Computed values

crystal & space group & case & method & remark & result & lab value \\
\hline
Ga on Si's site near the interface of Si3N4 on the polar faces of Al0.25Ga0.75N & - & 4.0 Å into the amorphous Si3N4 from interface 1, the metal face, (0001), of Al0.25Ga0.75N against Si3N4, at a site bonded to 4 N & HSE06 & one site in one model; the glass itself may hold the carrier; its rebonding leaves an atom further out short of a bond; involves a charge at which the stack's own anions bond to each other; this method missed its lab check & Fermi level position above the Al$_{0.25}$Ga$_{0.75}$N VBM where the stable charge state changes between +1 and -1 0.99 eV; E$_c$ − E(+1/-1), Al$_{0.25}$Ga$_{0.75}$N 2.73 eV; (+1/-1) charge transition level above the a-Si$_3$N$_4$ VBM 0.41 eV; CTL (+1/-1) depth below the a-Si$_3$N$_4$ CBM 4.03 eV & - \\
4H-carborundum & - & complex of N at the C position and a N interstitial, 4H polytype, charge +1, Cs symmetry, local vibrational mode: the highest of 5, mainly a stretch of C-N & PBEsol at r²SCAN's lattice & - & harmonic wavenumber ν̃ 1302 1/cm & - \\
reaction 1/2 [Al(N(CH3)2)3]2(g) + 1/2 [Cu(Me-amd)]2(g) → Cu(s) + Al(N(CH3)2)2(Me-amd)(g) + CH3NCH2(g) + 1/2 H2(g) & - & Me-amd: N,N'-dimethylacetamidinate & rev-vdW-DF2 & this method missed its lab check, putting depositions too far uphill & E$_{elec}$(products) − E$_{elec}$(reactants) 0.55 eV; Gibbs free energy of reaction at 200 °C and 1 bar partial pressure of each gas -1.00 eV; Gibbs free energy of reaction at 300 °C and 1 bar partial pressure of each gas -1.28 eV; Gibbs free energy of reaction at 400 °C and 1 bar partial pressure of each gas -1.56 eV & - \\
In-Zn-O in the amorphous phase (In:Zn at. ratio 2:1) & - & In atom (bonded to 5 O and 1 H; to 6 O without the defect; 2.27 Å from the defect) at an O vacancy holding one H (charge +1; as H on metal; the missing O was bonded to 4 In; nearest metals In at 1.9 Å, In at 2.4 Å, In at 2.4 Å, In at 2.8 Å and Zn at 3.5 Å) & LAK on r²SCAN geometries & such values missed their lab check, which had only other elements; a learned potential made the glass & ¹¹⁵In quadrupolar coupling constant C_Q 264 MHz & - \\
MgZnO$_2$ (space group 26, Pmc2₁) with an Ga concentration of 6.6×10²⁰ cm⁻³ on Zn sites (3.12% of them) & - & ordered alloy, periodically repeated neutral dopants, lattice constants fixed at the undoped r2SCAN values & r²SCAN & not checked against measurements & SOC-induced change in E$_F$ − E$_{CBM}$ (undoped host, rigid-band approximation, same electron concentration) 0.000 eV & - \\
a 2-atom Fe cluster on β-Si3N4(10-10) with 4.5 NH2 and 4.5 NH per nm² & - & lowest form found, unreacted with the surface & PBEsol & the same calculation in r2SCAN+rVV10 missed its lab check; may include a change of the surface itself; rests on an intact structure that is metastable against reacting with the surface; the flat form isn't level & binding energy per atom relative to isolated adatoms (positive = bound) 1.18 eV; dissociation energy for loss of one atom as an isolated adatom 2.36 eV & - \\
an NbOI2-type monolayer of TaOClBr (Cl and Br on alternate bridges, with the metals paired across Cl) & - & in a form with no polar shift, on its own relaxed lattice & r²SCAN+rVV10 & not checked against measurements; it has no polar well & E − E$_{polar}$ 0.0 meV per 8-atom cell & - \\
2H-aluminium nitride & - & As at the Al position, defect charge -1, spin moment 1 μ$_B$, scattering by free carriers excluded, direction-averaged & r²SCAN + T-matrix and Boltzmann transport & this method missed its lab check on dopants that give free carriers; the defect's scattering is probably a little low; leaves out scattering by the defect's spin or reorientation; rough, as it's largely extrapolated to long waves & phonon thermal conductivity at room temperature and a defect density of 1 × 10²¹ cm⁻³ 32.8 W m⁻¹ K⁻¹ & - \\
WNi4 & I4/m & - & RPBE & - & lattice constant a 5.7874 Å; c 3.5836 Å & a = 5.73, c = 3.533 Å (β, D1a MoNi4-type) \\
gas-phase dissociative electron attachment e⁻ + Nb(tBu)Cl4 → Nb(tBu)Cl3 + Cl⁻ & - & - & PBE0-D3(BJ)//ωB97X-D3(BJ) & not checked against measurements & reaction threshold energy from thermochemistry at 0 K -0.64 eV & - \\
Cl_ad on the Si-terminated NbSi$_2$(10-12) slab already bearing 7.8 CH$_3$ adsorbates per nm² & - & lateral cell area: 1.53 nm² & optB88-vdW//rev-vdW-DF2 & the same calculation in rev-vdW-DF2 missed its lab check on clean surfaces; the surface itself rearranges; may include a further rebuilding of the surface & chemisorption or physisorption energy (negative if bound) -3.47 eV; change in adsorption energy relative to the clean surface (positive = weaker binding) 0.20 eV & - \\
Be/Ti co-substituted wurtzite AlN with cation-site fractions of 16.7% Be and 16.7% Ti & - & zero stress, one Al$_{32}$Be$_8$Ti$_8$N$_{48}$ special quasirandom structure (SQS) & HSE06 on r²SCAN+rVV10 geometries & this method missed its lab check & calculated bandgap (counting any defect levels) 3.04 eV & - \\
Zn2SnO4 & P4122 & Gd on Sn's site, with the pure elements as reservoirs & rev-vdW-DF2 with HSE06 band edges & the guest's 4f shell is frozen; not checked against measurements & defect formation energy E^f for a mid-gap Fermi level -1.98 eV; lowest-formation-energy charge state at midgap -1 e & - \\
CuAl2 & I4/mcm & free-standing 1.1 nm thick (100) film, 11 atomic layers, both faces Al-terminated and cut 1.09 Å above the next Al layer, with 3.5 Cl atoms/nm² adsorbed in an ordered layer on the top face, 300 K, current along [001] & RPBE on rescaled r²SCAN geometries & not checked against measurements; partly reconstructed from the ideal cut & conductance per unit width in the ballistic limit 12.4 G₀/nm; ballistic conductance per unit area 0.857 ×10¹⁵ S/m²; (G$_{bal}$/A)/(G$_{bal}$/A)_bulk 0.759; σ/σ$_{bulk}$ (same constant τ) 0.597; ballistic conductance ratio G/G$_{clean}$ (same crystallographic direction) 0.857 & - \\
SiO$_2$-covered GaN(1-100) & - & Si atom (bonded to 3 O at 1.61 to 1.66 Å and 1 Ga at 2.52 Å; 2.1 Å from the defect's centre; 1.1 Å into the amorphous SiO2 from the interface) at an N vacancy (charge -1; 0.6 Å into the GaN from the interface) in a stack & HSE06 ΔSCF & atoms' shifts narrowly missed their lab check; one small model of the interface; the frozen core made Si's shifts 12% too large in test molecules & Si 2p core-level shift relative to the same atom in the defect-free structure -1.66 eV & - \\
P63mc ZnO containing 2.6×10²¹ cm⁻³ of Bi_Zn substitutional defects (6.25% of Zn sites) & - & periodic charge-neutral doping, pristine r2SCAN lattice constants, SOC not included & LAK on r²SCAN geometries & not checked against measurements & Bi p level centre in the conduction band, measured from the valence-band maximum 4.15 eV; bottom of the Bi p level in the conduction band (above the valence band edge) 3.54 eV; E$_{top}$ of the Bi p conduction-band level, E − E$_{VBM}$ 4.99 eV; Bi p-level occupancy in the conduction band 0.0 %; share on Bi of the Bi p level in the conduction band 36 % & - \\
low-cristobalite SiO$_2$(101) (single-silanol coverage: 4.9 nm⁻²) & - & band of the torsion of OH bonded to Si (one mode per cell) at the reacting site before the step O-HfCl3* + HCOOH → O-HfCl2(O2CH)* + HCl (earlier: HfCl4 binds at O-H and loses Cl as HCl), A$_{cell}$ = 1.6 nm² & PBEsol & not checked against measurements; rough, from few k-points & integrated IR absorption intensity per cell, summed over both in-plane polarisations 120 km/mol & - \\
amorphous In-Ga-Zn oxide (In:Ga:Zn = 1:3:2) & - & Zn atom (bonded to 4 O; 3.56 Å from the defect) at an O vacancy (charge +2; the missing O was bonded to 2 In and 1 Ga; nearest metals In at 2.2 Å, Ga at 2.8 Å, In at 3.0 Å, Zn at 3.2 Å and Ga at 3.3 Å) & r²SCAN & not checked against measurements; a learned potential made the glass; without the cell's charged background, about 0.2 eV higher per unit of positive charge; with the core hole its sign may differ & Zn 1s binding energy shift without final-state effects, relative to the Zn average in the defect-free film -0.21 eV; Zn 1s binding energy shift in the initial-state approximation, relative to the same atom without the defect 0.04 eV & - \\
gas-phase dissociative ionization e⁻ + SiEt(OMe)3 → SiEt(OMe)2⁺ + OCH3 + 2 e⁻ & - & - & CCSD(T)//ωB97X-D3(BJ) & not checked against measurements & reaction threshold energy from thermochemistry at 0 K 11.18 eV & - \\
polar orthorhombic (Pca21) ZrO2 & - & (011) film at +1% biaxial strain, uniform polarization reversal through the tetragonal structure & r²SCAN & the same calculation in r2SCAN+rVV10 missed its lab check; real films switch at far lower fields & ideal coercive field from the steepest point of the switching energy profile, forward 9.9 MV/cm; intrinsic coercive field for backward switching, from the steepest slope of the energy path 10.1 MV/cm & - \\
lone Se atom on freestanding monolayer h-BN hosting a 21.8° tilt boundary of 5–7 rings with homonuclear N–N bonds & - & final site on arrival from beneath the relaxed defect, whose faces are inequivalent and one called upper & HSE06-D3(BJ) on r²SCAN+rVV10 geometries & bonds of the sheet break open; the gap may be that of the cell's other boundary & calculated occupied–unoccupied gap at the Brillouin-zone centre (96-atom periodic sheet) 4.24 eV & - \\
ferroelectric Pca21-phase Hf$_{0.5}$Zr$_{0.5}$O$_2$ with uncompensated V_O (3.12% of O sites) & - & (001) film, -2% biaxial strain, Hf$_{16}$Zr$_{16}$O$_{62}$ SQS cell, homogeneous polarization switching with polar and spacer layers interchanged & r²SCAN & not checked against measurements & E$_{reversed}$ − E$_{initial}$ (dopants fixed in place) 11.6 meV per formula unit; P$_{sp}$ (half the switching charge along c) 59.2 μC cm⁻² & - \\
β-gallium sesquioxide & - & complex of Li at the Ga position and S at the O position, charge -1, spin 1/2, on the Ga site with 4 O at a mean 1.84 Å and the O site with 3 Ga at a mean 1.91 Å, about Cs symmetry, nucleus: S with 2 Ga at 2.30 Å and 1 Li at 2.37 Å, part of the defect and with the most spin & PBEsol on HSE06 geometries & this charge is never the stable one & C$_Q$(³³S) -27.2 MHz; net unpaired spin inside the atomic Voronoi polyhedron 0.617 electrons & - \\
amorphous In-Ga-Zn oxide (In:Ga:Zn = 1:1:2) & - & O atom (bonded to 1 In, 1 Ga and 1 Zn; to 1 In, 1 Ga and 2 Zn without the defect; 3.33 Å from the defect) at interstitial H (charge -1; as H on metal; nearest metals Zn at 1.6 Å, Ga at 1.8 Å, Zn at 2.9 Å, Ga at 3.0 Å and Ga at 3.3 Å) & LAK on r²SCAN geometries & such values missed their lab check; a learned potential made the glass; usually not the lowest form at this charge; includes a lasting rearrangement of the glass & nuclear quadrupole coupling constant C_Q of ¹⁷O 4.13 MHz & - \\